Formula & Symmetry & System & Method & Result \\
\hline
NbHf2C2N & I4mm & using the Hf2ZrC2N cell parameters & GGA-PBE & resistivity times mean free path, ρλ (along c) 18.33 10⁻¹⁶ Ω m² \\
ZnSiPBi & R3m & P = 0.5 GPa & GGA-PBE & lattice constant a 4.046 Å; lattice constant c 21.08 Å; density 5.558 g/cm³; mean distance to the nearest neighbour 2.449 Å; shortest distance from P to its first shell of neighbours 2.341 Å; longest distance from P to its first shell of neighbours 2.431 Å \\
MgSiO2I2 & Pmm2 & - & LDA & formation energy -2.0 eV per atom \\
In3Au2Pd & R3m & +1% (0001) biaxial strain & GGA-PBE & volume 23 Å³ per atom \\